Simulation summary

Calculations on the reaction CH3CH(CH3)OH* → CH3CH(CH2)OH* + H* on Ru(0001) precovered with 3.1 Me-amd per nm² (1.59 nm² cell, Me-amd: N,N'-dimethylacetamidinate) with rev-vdW-DF2 (remark: the barrier may be too high, as the path starts above the reactants' lowest state) yield a d_TS(C-H), breaking bond of 1.55 Å, a magnitude of the imaginary frequency at the transition state in the rigid-slab approximation of 850 cm-1, a net Bader charge of the adsorbate at the transition state of -0.31 e and a ZPE correction to the forward barrier of -0.16 eV.
Calculations on the loss of one H atom from adsorbed Mo(CH2CHCHCH2)3 to the Mo(110) surface, leaving Mo(CH2CHCHCH2)2(CH2CHCCH2)* and H*, at a CO precoverage of 9.1 per nm² (1.75 nm² of surface per periodic cell) with rev-vdW-DF2 yield a d_TS(C-H), breaking bond of 1.67 Å, a magnitude of the imaginary frequency at the transition state in the rigid-slab approximation of 877 cm-1, a net Bader charge of the adsorbate at the transition state of -0.82 e and a ZPE correction to the forward barrier of -0.36 eV.
Calculations on Hf(CH3)2* → Hf(CH2)(CH3)* + H* on Si-terminated HfSi(210) (b < c < a) with rev-vdW-DF2 yield a d_TS(C-H), breaking bond of 1.75 Å, a magnitude of the imaginary frequency at the transition state in the rigid-slab approximation of 896 cm-1, a net Bader charge of the adsorbate at the transition state of -0.28 e and a ZPE correction to the forward barrier of -0.15 eV.
With rev-vdW-DF2, we obtain for Ir(Me-amd)(CO)2(ads) → Ir(CH3NC(CH3)NCH2)(CO)2(ads) + H(ads) on the Ir(111) surface precovered with 23.0 B atoms per nm² (1.61 nm² cell, Me-amd: N,N'-dimethylacetamidinate) (remark: the surface itself rearranges; the layer rearranges into a lower form than its reference; the search may have missed a lower arrangement of the layer) a d_TS(C-H), breaking bond of 1.78 Å, a magnitude of the imaginary frequency at the transition state in the rigid-slab approximation of 477 cm-1 and a net Bader charge of the adsorbate at the transition state of -0.60 e.
With rev-vdW-DF2, we obtain for the reaction hfac* → CF3C(O)CC(CF3)O* + H* on Rh(100) (hfac: hexafluoroacetylacetonate) a d_TS(C-H), breaking bond of 1.44 Å, a magnitude of the imaginary frequency at the transition state in the rigid-slab approximation of 822 cm-1, a net Bader charge of the adsorbate at the transition state of -1.12 e and a ZPE correction to the forward barrier of -0.16 eV.
With rev-vdW-DF2, we obtain for the reaction ScCp3* → Sc(cyclo[CCHCHCHCH])Cp2* + H* on Al/Sc-terminated Al3Sc(111) precovered with 6.9 CH3 per nm² (2.03 nm² cell) (remark: the surface itself rearranges; the layer rearranges into a higher form than its reference, and a lower one may exist) a d_TS(C-H), breaking bond of 1.57 Å, a magnitude of the imaginary frequency at the transition state in the rigid-slab approximation of 1060 cm-1, a net Bader charge of the adsorbate at the transition state of -0.84 e and a ZPE correction to the forward barrier of -0.17 eV.
With rev-vdW-DF2, we obtain for the reaction Pt(CH3)3(Cp)* + O* → Pt(cyclo[CCHCHCHCH])(CH3)3* + OH* on Pt(111) a d_TS(C-H), breaking bond of 1.31 Å, a H-O bond length in the transition state (forming bond) of 1.37 Å, a magnitude of the imaginary frequency at the transition state in the rigid-slab approximation of 998 cm-1, a net Bader charge of the adsorbate at the transition state of -0.31 e and a ZPE correction to the forward barrier of -0.09 eV.
With rev-vdW-DF2, we obtain for the reaction CH3CH(CH3)N* → CH3CH(CH2)N* + H* on Co/Si-terminated CoSi2(110) a d_TS(C-H), breaking bond of 1.62 Å, a magnitude of the imaginary frequency at the transition state in the rigid-slab approximation of 822 cm-1, a net Bader charge of the adsorbate at the transition state of -1.60 e and a ZPE correction to the forward barrier of -0.15 eV.